Calculations on near-interfacial O_i defect in an a-HfO₂/a-In₂O₃ stack (charge-dependent bonding (0: 3 Hf + 1 O, -2: 3 Hf), 3.4 Å within a-HfO₂ from interface 2) with HSE06 hybrid DFT (remark: one site in one model; one charge is only metastable; this method missed its lab check) yield a (0/-1) charge transition level above the VBM of amorphous In₂O₃ of 2.63 eV, an Ec − E(0/-1), amorphous In₂O₃ of -0.60 eV, a (0/-1) charge transition level above the VBM of amorphous HfO₂ of 2.66 eV and an Ec − E(0/-1), amorphous HfO₂ of 2.90 eV.